First-principles data

- Zn2V2Se3S3 (Pm): hybrid DFT (HSE06) largest atomic spin magnetic moment 1.502 Bohr magnetons
- tetragonal ErSb2O4Cl (P4/mmm): r2SCAN+SOC largest atomic spin magnetic moment 2.832 Bohr magnetons, largest orbital moment magnitude on any atom 2.785 Bohr magnetons
- cubic GaVF3 (Pm-3m), (001) in-plane biaxial strain of +2%: MS1 largest atomic spin magnetic moment 2.670 Bohr magnetons
- trigonal PtPdMnO6 (P-31c), spin-polarized, FM: revPBE0 largest atomic spin magnetic moment 3.080 Bohr magnetons